DFT results

compound	space group	functional	distance to the next valence band [eV]
C12H18Cl4N4Zn	P-1	r2SCAN+rVV10	0.07
CdZnTe₂	No. 156	r2SCAN+rVV10	0.00
Hg₃S₂	No. 43	r2SCAN+rVV10	0.39
HgInGaSe₄	No. 82	r2SCAN+rVV10	0.00